Computed values

## copper (space group Fm3̄m), +1.5% equibiaxial strain in (110)
PET-OMat-S (machine-learned potential) results
strain-induced change in total energy: 3.930 meV/atom
mean in-plane normal stress in the tension-positive convention: 3.497 GPa

## MgVI₄ (space group R3̄m), uniaxial strain ε = +3.6% along [112̄0]
HSE06+D3(BJ) results
total magnetic moment per atom: 0.5 μ_B/atom

## Lu₂OSeF₂ (space group R3̄m), constrained to the La₂OSeF₂ lattice
MS1 results
theoretical direct band gap: 2.144 eV

## Cd3Be2Se2Te3 (space group R3m)
PBEsol results
formation energy: -0.4 eV/atom

## Ta₂Ti₂CN (space group Imm2)
r2SCAN results
average volume per atom: 13 Å^3/atom

## Zn₂Cd₄SeTe₅ (space group P3m1), -3% equibiaxial strain in (0001)
PBEsol results
min. optical phonon freq. at Γ (imag. as negative): 18.96 cm-1

## Si₆GeSn₅ (space group P3m1)
HSE06 results
theoretical electronic band gap: 0.0 eV

## Sc₂AsTe (space group C2/m)
r2SCAN results
density of states within about 0.4 eV of the Fermi energy: 0.461 states/eV per atom
largest normal-mode wavenumber at the simulation cell's Brillouin-zone center: 252.2 cm-1

## ordered Mg₀.₅Hg₀.₅S (space group Pmc2₁)
GW (G0W0@r2SCAN) results
theoretical direct band gap: 2.419 eV

## half-Heusler HfPdSn, +1.2% equibiaxial strain in (111)
PBEsol on HSE06 bands with spin–orbit coupling results
μn (directional avg., T = 300 K): 210.2 cm² V⁻¹ s⁻¹
electron mobility (strain-plane average, 300 K): 216.8 cm² V⁻¹ s⁻¹
300 K electron mobility, perpendicular to the plane of strain: 196.8 cm² V⁻¹ s⁻¹
p-type carrier mobility at 300 K (orientational average): 180.0 cm² V⁻¹ s⁻¹
average μh in the strain plane at 300 K: 94.87 cm² V⁻¹ s⁻¹
mobility of holes along the normal to the strained plane at T = 300 K: 350.4 cm² V⁻¹ s⁻¹

## Y3ZnGa3Ge2 (space group P-62m)
r2SCAN results
ρ(300 K): 56 μΩ·cm

## MnTaGaC (space group P3̄m1)
MACE-MPA-0 (machine-learned potential) results
remark: without LO-TO splitting
highest phonon wavenumber at q = 0 (without LO–TO splitting): 560 cm-1

## InAuSb₂ (space group Cmmm)
PBEsol results
remark: without LO-TO splitting
highest phonon wavenumber at q = 0 (without LO–TO splitting): 154 cm-1

## Mg5HgO6 (space group P2/m)
PET-OMat-S (machine-learned potential) results
K0: 141 GPa

## Si5C3 (space group Amm2), at 8 GPa
GFN1-xTB (tight binding) results
average volume per atom: 13 Å^3/atom

## V₄CoZn (space group P4/mmm)
r2SCAN results
remark: without LO-TO splitting
highest phonon wavenumber at q = 0 (without LO–TO splitting): 305 cm-1